First-principles data

We ran HSE06+D3 on ammonia gallane [#160] and found that its calculated lowest direct bandgap is 6.08 eV, its calculated density is 1.94 g/cc and its E_hull (compound itself excluded from the hull) is 29 meV/atom.
When BaCa(BO3)F [P-62m] is calculated with DFT-r2SCAN, the atomic volume is 14.7 Å³ per atom.
When CoIK₂O₆ [#139] is calculated with DFT-HSE06, the calculated lowest direct bandgap is 1.87 eV.
We ran r²SCAN+rVV10 on BCsH₆Rb₂ [#156] and found that its calculated energy band gap is 3.34 eV.